With r2SCAN on r2SCAN+rVV10 geometries, we obtain for a Sn atom (bonded to 4 N, and to O of the surface) of intact adsorbed Sn(NMe2)4 on amorphous InGaZnO4 surface at a coverage of 6.9 OH per nm² (θ = 0.86 nm⁻²) (remark: one small patch, and a learned potential made the glass; the surface is metastable, as it has a lower form; at best metastable, as a reacted form is lower) a net Bader charge of the tin atom in the ground state of 2.17 e, a Bader charge of Sn with the core hole (hole charge included) of 2.36 e and a number of electrons gained by the adsorbate on core-hole formation from Bader analysis, which overestimates the charge transfer of 0.21.
Calculations on CH3CHCH2* → CH2CHCH2* + H* on Mo(110) with r2SCAN+rVV10//rev-vdW-DF2 (remark: the same calculation in rev-vdW-DF2 missed its lab check) yield an activation energy (Ea) relative to the adsorbed reactant state of 0.33 eV and an ETS − E(gas-phase reactant) of -1.65 eV.
Calculations on an ordered monolayer of the phosphonic acid C12H27O3P (R-PO(OH)2 → RPO3H* + H*, R = dodecyl, H* on a surface anion) on bare (-111) surface of the monoclinic polymorph of HfO2 (surface density 2.29 molecules per nm², 1 in each cell) with BEEF-vdW on rev-vdW-DF2 geometries (remark: this kind of calculation missed its lab check; such changes were mostly too negative; protons moved, so the layer isn't quite the equation's product) yield a WF shift vs. uncoated substrate (flat-band vacuum-level step) of -1.20 eV.
With HSE06+rVV10 on r2SCAN+rVV10 geometries, we obtain for one yttrium atom on a suspended hexagonal BN single layer with a four-atom nanopore centred on a missing B site, its three neighbours also missing (as adsorbed, periodic sheet model with 68 atoms) an E_HOMO − E_vac (atom side) of -3.48 eV and an energy of the lowest unoccupied state referenced to the atom-side vacuum level of -2.27 eV.
Calculations on substitutional tungsten on an titanium site in a-Ti42Si8N50 (averaged over sites) with RPBE on r2SCAN geometries (remark: not checked against measurements; a learned potential made the glass; sites were chosen for an easy hop of the host's atom) yield a vacancy binding energy, Eb, with a neighbouring Ti vacancy (positive if attractive) of 0.07 eV and an Em (hop into adjacent Ti vacancy) of 1.52 eV.
With HSE06+rVV10 on r2SCAN+rVV10 geometries, we obtain for Cu single atom on freestanding graphene with a one-hexagon pore whose 6 edge atoms are singly passivated by F (remark: the same calculation in r2SCAN+rVV10 missed its lab check) a saddle-point energy for permeation relative to the free atom of 0.86 eV and a ΔETS for passing through the sheet (ref. adatom on pristine sheet) of 1.12 eV.
Calculations on an extra Cu atom in amorphous WO3 (charge +2, Fermi level at mid-gap, mean over cells' lowest sites) with PBEsol on r2SCAN geometries (remark: not checked against measurements; a learned potential made the glass; the glass settled further in some cells) yield a solution energy relative to bulk Cu of -1.20 eV and a solution energy relative to a free Cu atom of -5.28 eV.
With r2SCAN + Boltzmann transport with a constant mean free path, we obtain for HfVSi (P4/nmm) (r2SCAN structure) (remark: this method missed its lab check; so anisotropic that a polycrystal's value can lie far from the mean) a weak-field ordinary Hall coefficient at 295 K with the magnetic field along the a axis of 1.85 ×10⁻¹⁰ m³/C, an ordinary Hall coefficient R0 in the low-field limit (T = 295 K, H ∥ c, negative for electrons) of 0.789 ×10⁻¹⁰ m³/C and a low-field ordinary Hall constant at 295 K, averaged over field directions (positive if hole-like) of 1.50 ×10⁻¹⁰ m³/C.
With r2SCAN+rVV10, we obtain for a surface Ru atom (bonded to 9 Ru, and to W of the adsorbate; level with the adsorbate-free surface's top heavy atom; one of 2 alike) beside the adsorbed product of the step W(CO)5* → W(CO)4* + CO* (earlier: W(CO)6 dissociates at its bond to CO) on clean (0001) surface of ruthenium (θ = 0.99 nm⁻²) (remark: the product may have lower forms) a d_min(Ru–Ru) of 2.57 angstrom, a maximum Ru–Ru bond length of 2.75 angstrom and a Ru–W bond length to the adsorbate of 3.28 angstrom.
Calculations on one added water molecule (whole or as two hydroxyls) in amorphous Ga-Zn oxide (Ga:Zn = 1:1) (at a site beside a void where it rests at charge 0 as two hydroxyls, with O bonded to Ga at 1.85 Å, Zn at 1.99 Å, Zn at 2.49 Å, and O bonded to Ga at 1.98 Å, Zn at 2.01 Å, Zn at 2.09 Å, Fermi level at the conduction band minimum, against water vapour) with HISS (remark: a learned potential made the glass; not checked against measurements, and a related check on crystals missed; without dispersion; one site in one model; includes a lasting rearrangement of the glass) yield a formation energy in charge state 0 of -0.94 eV.
With RPBE//rev-vdW-DF2, we obtain for the CH3N(CH3)CH2CN(CH3)CH3* fragmentation step giving CH3N(CH3)CCH2* + N(CH3)2* on a NiAl(110) slab with an Al/Ni mixed termination (remark: not checked against measurements) a reaction energy at infinite separation of the adsorbed species of -0.14 eV.
With r²SCAN, we obtain for an ordered alloy with Sn substituting for 1 of 2 Ge atoms in Ge (Fd-3m) (charge-neutral GeSn cell with F-43m symmetry, under [111] uniaxial tensile stress, remaining stresses zero) a separation of the germanium–tin neighbours most extended by the load at 0% applied tensile strain of 2.656 angstrom, a separation of the germanium–tin neighbours most extended by the load at 1% applied tensile strain of 2.671 angstrom, a separation of the germanium–tin neighbours most extended by the load at 2.5% applied tensile strain of 2.694 angstrom, a separation of the germanium–tin neighbours most extended by the load at 5% applied tensile strain of 2.738 angstrom, a separation of the germanium–tin neighbours most extended by the load at 7.5% applied tensile strain of 2.786 angstrom and a separation of the germanium–tin neighbours most extended by the load at 10% applied tensile strain of 2.837 angstrom.
Calculations on the formation of [Fe(NH2OH)3(H2O)3]³⁺ from [Fe(NH2OH)2(H2O)4]³⁺ and NH2OH in water with loss of H2O (ligand, in any protonation state: hydroxylamine) with r2SCAN-D4/SMD//B3LYP-D4 with 12 explicit outer waters (remark: the same calculation in ωB97M-V/SMD missed its lab check; the method's mean absolute error on like measurements is 1.9 log units) yield a lg K for complex formation at 25 °C of 5.4.
Calculations on As_i in Si2CN4 (Aea2) with DD-RSH-CAM (remark: a lower state may be missing; the carriers may be the host's own; a charge may not be stable; this method missed its lab check) yield an ε(−1/−2) − Ev of 5.35 eV, an Ec − ε(−1/−2) of 2.12 eV, an ε(−2/−3) − Ev of 6.19 eV and an Ec − ε(−2/−3) of 1.28 eV.
With scalar-relativistic PBE0, we obtain for a two-atom system of uncharged Ar and In in free space (lowest electronic state found, classical scattering, repulsive part of the potential, vs. center-of-mass energy) (remark: not checked against measurements) a transport cross-section σtr at E = 100 eV of 4.43 Å², a transport cross-section σtr at E = 300 eV of 2.59 Å², a transport cross-section σtr at E = 1000 eV of 1.36 Å² and a transport cross-section σtr at E = 3000 eV of 0.665 Å².
With PBE0-D3(BJ)/SMD//B3LYP-D4, we obtain for the reaction of the F⁻ anion with the silicon nitride model compound Si(NH2)2F-NHSiH3 to break the Si–N bond under aqueous conditions (associative pathway, 2 additional explicit waters, etchant concentration 1 mol/L) (remark: this method missed its lab check) a Gibbs energy change ΔG for forming the prereaction complex from the separated reactants at 25 °C of 20.9 kJ mol⁻¹, a Gibbs free energy of the first transition state (Si-O bond formation and H transfer) relative to the separated reactants at 25 °C of 73.9 kJ mol⁻¹, a free-energy difference at 25 °C (first intermediate, an adduct, minus separated reactants) of 38.2 kJ mol⁻¹, a G_rel of the 2nd TS (2 H transfers, T = 25 °C, zero at isolated reactants) of 43.5 kJ mol⁻¹, a relative Gibbs energy of the adduct INT2 (25 °C, separated reactants as zero) of -8.8 kJ mol⁻¹ and a G_rel of the 3rd TS (Si-F bond-forming step, T = 25 °C, zero at separated reactants) of 62.5 kJ mol⁻¹.
Calculations on the aqueous conversion of [MoO3F2(H2O)]²⁻ (distorted octahedral, singlet) to [MoO2F2(OH)2]²⁻ (octahedral, singlet) (reaction balanced with liquid water) with r2SCAN-D4/SMD//B3LYP-D4 with no outer waters (remark: not checked against measurements) yield a ΔG⦵ at 25 °C of 7.4 kJ mol⁻¹.
Calculations on a surface Co atom (bonded to 9 Co, and to 2 C of the adsorbate; 0.1 Å above the adsorbate-free surface's top heavy atom) beside the adsorbed product of the step aniline → NHPh* + H* (aniline dissociates at a bond to H) on clean (0001) surface of cobalt (θ = 1.19 nm⁻²) with RPBE ΔSCF on r2SCAN+rVV10 geometries (remark: its lab check passed, but had no case like this; its calibration, in a metal, may not carry over; the product may have lower forms; about the mean of a spin-split line) yield a Co 2p3/2 core-electron binding energy (CEBE) from EF on a scale anchored to one measured line of 778.20 eV.
Calculations on interstitial P in 4H-SiC (P63mc) (4H polytype, charge +3, no free-carrier scattering, 1e20 defects/cm³, averaged over directions) with r2SCAN + T-matrix and Boltzmann transport (remark: this method missed its lab check on dopants that give free carriers; the defect's scattering is probably a little low) yield a lattice contribution to thermal conductivity at 300 K including boundary scattering with Lb = 20 nm of 22.8 W/mK, a lattice contribution to thermal conductivity at 300 K including boundary scattering with Lb = 100 nm of 49.4 W/mK and a lattice contribution to thermal conductivity at 300 K including boundary scattering with Lb = 1000 nm of 111 W/mK.
With GGA-PBEsol, we obtain for the band of the Si-H stretch of SiH bonded to three Ge (mixed with the Si-H stretch of SiH bonded to two Ge and Si; one mode per cell) at the reacting site before the step Si-H* + Hf(NMe2)4 → Si-Hf(NMe2)3* + HNMe2 on (2×1)-reconstructed Si0.5Ge0.5(100) surface with each dimer atom capped by a single H (cell covering 1.2 square nanometres) (remark: one random arrangement of the alloy) an average interatomic distance in the bonds that stretch of 1.506 angstrom.
Calculations on the reaction Sn (second layer) + Si (top layer) → Sn (top layer) + Si (second layer) (direct exchange between the top two layers; the two bonded atoms swap places directly, with no adatom or vacancy to help) on chlorine-terminated Si(001)-2×1 surface, in-plane strain +1.5% (positive = tensile) (cell cross-section 2.44 nm² parallel to the surface) with r2SCAN+rVV10 (remark: not checked against measurements) yield a net energy change on reaction, ΔE of 0.05 eV.
With r2SCAN+rVV10//rev-vdW-DF2, we obtain for the reaction Al(CH3)3Cl* → Al(CH3)3* + Cl* on Al-terminated γ-TiAl(110) (remark: the same calculation in rev-vdW-DF2 missed its lab check; only an estimate, as no saddle converged; the slab's lower magnetic state isn't used) an activation energy (Ea) relative to the adsorbed reactant state of 0.53 eV.
Calculations on the Ir(CH3)(CO)3* fragmentation step giving Ir(CO)3* + CH3* on an IrAl(110) slab with an Al/Ir mixed termination with harmonic transition-state theory on r2SCAN+rVV10//rev-vdW-DF2 (remark: the same calculation in rev-vdW-DF2 missed its lab check on barriers) yield a log10 k_fwd (s⁻¹) at 200 °C of 2.0, a log10 k_fwd (s⁻¹) at 300 °C of 3.9, a log10 k_fwd (s⁻¹) at 400 °C of 5.3 and a log10 of the site-normalized backward rate constant in s⁻¹ at unit coverages, 300 °C of 1.9.
With r2SCAN-D4//ωB97X-D3(BJ), we obtain for I-atom loss on electron ionization of gaseous WOI (products: WO⁺ + I + 2 e⁻) (remark: not checked against measurements) a thermochemical reaction threshold ΔE(0 K) of 11.15 eV.